First-principles data

At the PBEsol level, NbMnSr2O6 [Fm-3m] (input cell with Fm-3m symmetry) (remark: doubtful) shows a cell volume per atom of 12 A^3/atom.